The recoil ejection of NH from the surface of β-Si3N4(0001) slab with 6.0 F atoms and 6.0 NH groups per nm² (kick 25° from the outward normal at a random open azimuth to the group NH as a whole, which has 2 N-Si bonds to the surface and whose N lies 1.32 Å below the highest atom, 1.50 nm² cell at 0 K) was studied in r2SCAN meta-GGA (remark: not checked against measurements), where its energy to remove a neutral NH fragment to infinity without any relaxation equals 7.62 eV. The recoil ejection of N from the surface of N-modified Cu(111) (4.6 N nm⁻² added to the bare surface) (PKA: N with 4 N–Cu bonds to the surface, depth from topmost atom: 0.03 Å, direction: outward normal, cell: 0.66 nm², temperature: 0 K) was studied in RPBE on r²SCAN geometries (remark: the same calculation in r2SCAN missed its lab check on differences between elements' cohesive energies), where its neutral N removal energy at frozen geometry equals 4.35 eV. Within RPBE on r²SCAN geometries, the recoil ejection of O from the surface of TiN(100) with O on N sites, 11.2 per nm², starting from the bare surface (outermost O atom with 4 O-Ti bonds to the surface, recoil along the outward surface normal, 0.71 nm² cell, 0 K) (remark: not checked against measurements) is found to have a neutral O removal energy at frozen geometry of 8.30 eV. The recoil ejection of In from the surface of bare InAs(110) (kick along the outward normal to the In atom, which has 3 In-As bonds to the surface and lies 0.72 Å below the highest atom, 1.57 nm² cell at 0 K) was studied in HSE06 on r²SCAN geometries (remark: not checked against measurements), where its neutral In removal energy at frozen geometry equals 5.46 eV. Within r2SCAN meta-GGA, the recoil ejection of Zn(SH) from the surface of zinc-blende ZnS(110), with one H2S for each top Zn, a third of them split into SH and H (Zn(SH) recoiling as a unit along the outward normal, bound to the surface by 3 Zn–S bonds, its Zn initially 2.71 Å below the uppermost atom, 1.22 nm² supercell at 0 K) (remark: not checked against measurements) is found to have an energy to remove a neutral Zn(SH) fragment to infinity without any relaxation of 5.17 eV. Within HSE06 on r²SCAN geometries, the recoil ejection of SiHCl from the surface of hydrogen-terminated silicon (100)-(2×1) with singly capped dimer atoms, modified by adding 2.5 × 10¹⁴ cm⁻² of HCl (entire SiHCl fragment knocked perpendicularly away from the surface, initially held by 2 Si–Si bonds with its Si atom 3.12 Å lower than the highest atom, lateral cell area 1.18 nm², 0 K) (remark: the same calculation in r2SCAN missed its lab check on differences between elements' cohesive energies) is found to have an energy to remove a neutral SiHCl fragment to infinity without any relaxation of 4.54 eV. The recoil ejection of H2O from the surface of a-InGaZnO4, initially bare, after adding HF at 7.7 nm⁻² (whole H2O group kicked along the outward surface normal, 1 O–Zn bond to the surface, group's O atom 0.65 Å below the topmost atom, 1.16 nm² cell, 0 K) was studied in HSE06 on r²SCAN geometries (remark: not checked against measurements; a learned potential made the glass), where its energy to remove a neutral H2O fragment to infinity without any relaxation equals 1.50 eV. The recoil ejection of AlF from the surface of reconstructed OH-terminated amorphous Al2O3 after substitution of OH by F at an areal density of 3.6 nm⁻² (outward-normal kick to the whole AlF group incl. shared ligands, 4 Al-O and 1 F-Al bonds to the surface, Al 2.39 Å below the highest atom, 1.11 nm² cell, 0 K) was studied in HSE06 on r²SCAN geometries (remark: not checked against measurements; a learned potential made the glass), where its energy to remove a neutral AlF fragment to infinity without any relaxation equals 13.73 eV. Within PBEsol on r²SCAN geometries, the recoil ejection of SiHO from the surface of Si0.5Ge0.5(100)-(2×1), with one H on each dimer atom, then modified (added O: 1.6 per nm²) (kick along the outward normal to the group SiHO as a whole with ligands that it shared with its neighbours, which has 2 Si-Ge and 1 O-Si bonds to the surface and whose Si lies 1.36 Å below the highest atom, 1.22 nm² cell at 0 K) (remark: not checked against measurements) is found to have an energy to remove a neutral SiHO fragment to infinity without any relaxation of 7.25 eV. Within r2SCAN meta-GGA, the recoil ejection of HfCl from the surface of clean amorphous HfO2 after replacing O with 2 Cl at 0.8 nm⁻² (outward-normal kick to the whole HfCl group incl. shared ligands, 5 Hf-O and 1 Cl-Hf bonds to the surface, Hf 1.50 Å below the highest atom, 1.19 nm² cell, 0 K) (remark: not checked against measurements; a learned potential made the glass) is found to have an energy to remove a neutral HfCl fragment to infinity without any relaxation of 20.54 eV. The recoil ejection of AlH from the surface of initially bare Al(111), then modified (added H: 10.9 per nm²) (kick along the outward normal to the group AlH as a whole, which has 3 Al-Al and 3 Al-H bonds to the surface and whose Al lies 1.58 Å below the highest atom, 0.83 nm² cell at 0 K) was studied in RPBE on r²SCAN geometries (remark: the same calculation in r2SCAN missed its lab check on differences between elements' cohesive energies), where its energy to remove a neutral AlH fragment to infinity without any relaxation equals 4.02 eV. Within r²SCAN+rVV10 on r²SCAN geometries, the recoil ejection of Cl from the surface of rearranged form of bare β-Ga2O3(010), then modified (O replaced by 2 Cl: 0.7 per nm²) (outermost Cl atom with 2 Cl-Ga bonds to the surface, recoil along the outward surface normal, 1.37 nm² cell, 0 K) (remark: not checked against measurements) is found to have a neutral Cl removal energy at frozen geometry of 4.75 eV. The recoil ejection of W from the surface of clean W(100) surface (recoil direction 25° off the outward surface normal, random unblocked azimuth, given to an outermost W atom with 9 W-W bonds to the surface, 0.80 nm² supercell, 0 K) was studied in RPBE on r²SCAN geometries (remark: the same calculation in r2SCAN missed its lab check on differences between elements' cohesive energies; the free atom's calculated spin isn't the real one's), where its neutral W removal energy at frozen geometry equals 7.39 eV. The recoil ejection of O from the surface of fluorinated bixbyite-phase In2O3 (111) surface with 3.4 bridging F per nm² (PKA: O with 4 O–In bonds to the surface, depth from topmost atom: 1.83 Å, direction: outward normal, cell: 1.78 nm², temperature: 0 K) was studied in RPBE on r²SCAN geometries (remark: not checked against measurements), where its neutral O removal energy at frozen geometry equals 5.69 eV. The recoil ejection of H2S from the surface of hydrogen-modified monolayer MoS2 with 8.6 H per nm² (whole H2S group kicked along the outward surface normal, 1 S–Mo bond to the surface, group's S atom 0.66 Å below the topmost atom, 1.40 nm² cell, 0 K) was studied in HSE06 on r²SCAN geometries (remark: not checked against measurements), where its energy to remove a neutral H2S fragment to infinity without any relaxation equals 0.39 eV. Within r2SCAN meta-GGA, the recoil ejection of Al(OH2) from the surface of mixed OH/H2O-terminated AlN(0001), 3:1 OH:H2O over the top Al atoms (Al(OH2) recoiling as a unit along the outward normal, bound to the surface by 3 Al–N bonds, its Al initially 2.36 Å below the uppermost atom, 1.00 nm² supercell at 0 K) (remark: not checked against measurements) is found to have an energy to remove a neutral Al(OH2) fragment to infinity without any relaxation of 15.00 eV.